Calculations on Y<sub>2</sub>Sc<sub>2</sub>O (space group P4/mmm) with PBEsol yield a volume of 20.8 Å³/atom.
Calculations on Zr5NbC5 (space group C2/m) (+0.75% uniaxial strain along [001]) with PBEsol yield a volume of 13.5 Å³/atom.
Calculations on NaCu<sub>2</sub>LaP<sub>2</sub> (space group P-3m1) with PET-OMAD-S (machine-learned potential) yield a volume of 18.6 Å³/atom.
Calculations on In<sub>4</sub>AgAl<sub>3</sub> (space group P4/mmm) with PBEsol yield a lowest optical phonon at the zone centre (negative if imaginary) of 26.38 cm⁻¹.